With transition-state theory on ωB97M-V//r2SCAN+rVV10, we obtain for the reaction [C4H9S]* + Hf(NMe2)4 → NMe2* + [C4H9S]Hf(NMe2)3 (Hf(NMe2)4 = tetrakis(dimethylamido)hafnium) at a full inhibitor layer of butanethiol (bound by BuSH + OH* → C4H9S* + H2O; 3.3 per nm²), less one molecule per cell, on a-HfO2 with an OH site density of 6.7 sites/nm² (1.19 nm² periodic slab, gas held at 10 Pa) (remark: not checked against measurements; from a constrained structure, not a true saddle; one patch of a glass that a learned potential made; the products lie above the transition state; the top may be a constrained point on the way into the layer; with estimated vibrations) a log10 of the surface reaction rate constant relative to the adsorbed state, k in s⁻¹, T = 250 °C of 8.1.
Calculations on the reaction O-H* + Ru(tmm)(CO)3 → O-Ru(CO)3(tmm·H)* (Ru(tmm)(CO)3 = tricarbonyl(trimethylenemethane)ruthenium) at a full inhibitor layer of HCOOH (bound by HCOOH + OH* → CHO2* + H2O; 1.4 per nm²), less one molecule per cell, on methylated amorphous SiO2 (a model of SiOCH), with 2.8 Si-CH3 and 1.4 OH per nm² (1.45 nm² cell, gas at 10 Pa) with transition-state theory on optB88-vdW//r2SCAN+rVV10 (remark: not checked against measurements; one patch of a glass that a learned potential made; the slab may have a lower form; with estimated vibrations) yield a log10 of the surface reaction rate constant relative to the adsorbed state, k in s⁻¹, T = 250 °C of -11.3.
Calculations on the reaction [C2H5S]* + MoCl5 → Cl* + [C2H5S]MoCl4 at a full inhibitor layer of ethanethiol (bound by EtSH + OH* → C2H5S* + H2O; 4.5 per nm²), less one molecule per cell, on a-Al2O3 with an OH site density of 7.2 sites/nm² (1.11 nm² periodic slab, gas held at 10 Pa) with transition-state theory on HSE06-D3(BJ)//r2SCAN+rVV10 (remark: not checked against measurements; from a constrained structure, not a true saddle; one patch of a glass that a learned potential made; the slab has a lower form; with estimated vibrations) yield a log10 of the surface reaction rate constant relative to the adsorbed state, k in s⁻¹, T = 400 °C of 6.2.
With transition-state theory on rev-vdW-DF2//r2SCAN+rVV10, we obtain for the reaction Hf(NMe2)4 → HfC8H24N4(H)* (in which the surface's O-H bond parts, with what it took from the surface in brackets; Hf(NMe2)4 = tetrakis(dimethylamido)hafnium) on amorphous Si2N2O with surface coverages of 1.7 nm⁻² for NH2, 3.4 nm⁻² for OH and 3.4 nm⁻² for NH (1.18 nm² periodic slab, gas held at 10 Pa) (remark: this method missed its lab check on sticking probabilities; crowded by its periodic images; from a constrained structure, not a true saddle; its edge-sharing tetrahedra may be unusually reactive; one patch of a glass that a learned potential made; the adsorbed molecule has a nearly broken bond; the slab has a lower form; with estimated vibrations) a log10 of the surface reaction rate constant relative to the adsorbed state, k in s⁻¹, T = 250 °C of 11.0.
With transition-state theory on optB88-vdW//r2SCAN+rVV10, we obtain for the reaction [C2H3O2]* + Hf(NEtMe)4 → NEtMe* + [C2H3O2]Hf(NEtMe)3* (Hf(NEtMe)4 = tetrakis(ethylmethylamido)hafnium) at a full inhibitor layer of acetic acid (bound by AcOH → C2H3O2* + ½ H2; 7.6 per nm²) on bare (0001) face of ruthenium (1.57 nm² periodic slab, gas held at 10 Pa) (remark: not checked against measurements; a surface atom is drawn up, over an unknown barrier; from a constrained structure, not a true saddle; with estimated vibrations) a log10 of the surface reaction rate constant relative to the adsorbed state, k in s⁻¹, T = 250 °C of -49.8.
With transition-state theory on rev-vdW-DF2//r2SCAN+rVV10, we obtain for the reaction SiH2I2 → SiHI2* + H* on bare (111) face of copper (0.88 nm² periodic slab, gas held at 10 Pa) (remark: this method missed its lab check on sticking probabilities; the adsorbed molecule has a nearly broken bond; with estimated vibrations) a log10 of the surface reaction rate constant relative to the adsorbed state, k in s⁻¹, T = 250 °C of 2.0.
With transition-state theory on ωB97M-V//r2SCAN+rVV10, we obtain for the reaction ethanedithiol → C2H5S2* + H* (by S-H scission, opening one of the surface's Si-N bonds; ethanedithiol = 1,2-ethanedithiol) on a-Si3N4 with an areal density of 4.3 per nm² for NH2 and 4.3 per nm² for NH (1.16 nm² periodic slab, gas held at 10 Pa) (remark: r2SCAN+rVV10 missed its lab check on sticking probabilities; a lower path may exist; its edge-sharing tetrahedra may be unusually reactive; one patch of a glass that a learned potential made; the slab has a lower form; with estimated vibrations) a log10 of the surface reaction rate constant relative to the adsorbed state, k in s⁻¹, T = 250 °C of 3.6.
With transition-state theory on HSE06-D3(BJ)//r2SCAN+rVV10, we obtain for the reaction O-H* + Hf(NMe2)4 → O-Hf(NMe2)3* + HNMe2 (Hf(NMe2)4 = tetrakis(dimethylamido)hafnium) at a full inhibitor layer of ethanol (bound by EtOH + OH* → C2H5O* + H2O; 4.1 per nm²), less one molecule per cell, on a-TiO2 with an OH site density of 4.1 sites/nm² (1.46 nm² periodic slab, gas held at 10 Pa) (remark: not checked against measurements; one patch of a glass that a learned potential made; with estimated vibrations) a log10 of the surface reaction rate constant relative to the adsorbed state, k in s⁻¹, T = 250 °C of 1.0.